Computed values

PBEsol gives GaCu<sub>2</sub>Ba (#166) an incompressibility of 56 GPa.
r2SCAN gives Ga<sub>2</sub>NiGd (#63) an incompressibility of 96 GPa.
r2SCAN predicts that GaCsS<sub>3</sub> (#14) has an incompressibility of 13 GPa.
r2SCAN predicts that wurtzite-derived MoZn<sub>3</sub>N<sub>4</sub> has an incompressibility of 160 GPa.
r2SCAN predicts that Pd<sub>15</sub>MnMg<sub>4</sub> (#123) has an incompressibility of 146 GPa.
r2SCAN predicts that Pt<sub>17</sub>La<sub>27</sub>Ge (#1) has an incompressibility of 61 GPa.
r2SCAN+rVV10 gives Ga<sub>4</sub>LiNa<sub>3</sub>Se<sub>6</sub> (#12) an incompressibility of 35 GPa.
r2SCAN gives La<sub>3</sub>SbN<sub>2</sub> (#59) an incompressibility of 69 GPa.
r2SCAN+rVV10 gives ZnCd<sub>2</sub>Te<sub>2</sub>Se (#36) an incompressibility of 49 GPa.
r2SCAN+rVV10 predicts that Cu2GaS3 (Cc) has an incompressibility of 90 GPa.
r2SCAN+rVV10 predicts that Ruddlesden-Popper TiSr<sub>2</sub>O<sub>4</sub> has an incompressibility of 144 GPa.
r2SCAN predicts that AlNi<sub>4</sub>Sc<sub>3</sub> (#166) has an incompressibility of 128 GPa.